DFT results

intermetallic Pd3Cu4 (R-3) was studied in r²SCAN (remark: doubtful), where its density of states within about 0.4 eV of the Fermi level equals 0.460 states/eV per atom. The (10-10) face of zirconium palladium antimonide ZrPd2Sb (P6_3/mmc) (3.8 Å film) was studied in HSE06, where its density of states within about 0.2 eV of the Fermi level equals 0.569 states/eV per atom. Within MACE-MPA-0 (machine-learned potential), intermetallic Fe4Co3PtNi2 (P4mm) is found to have a lowest optical phonon at the zone centre (negative if imaginary) of 70.86 cm⁻¹. Within BLYP, the LaCoBN(100) surface (P4/nmm) (16.6 Å film) (remark: doubtful: it includes the strain energy of another functional's geometry) is found to have a surface energy of 1.35 J/m2. Within HSE06, the In3Ga2As3Sb2(010) surface (Imm2) (6.5 Å film) is found to have a calculated band gap of 0.24 eV. Within rVV10, the tantalum niobium sulfide TaNb3S8 (R-3m) is found to have a bulk modulus of 46 GPa. Within GGA-PBEsol, the magnesium tin nitride(100) surface (Pna2_1) (5.9 Å film) is found to have an ionization energy of 4.95 eV. Within HSE06, the Pd4Ni2Ge2Si(010) surface (Amm2) (5.4 Å film) (remark: doubtful: it includes the strain energy of another functional's geometry) is found to have a surface energy of 1.67 J/m2.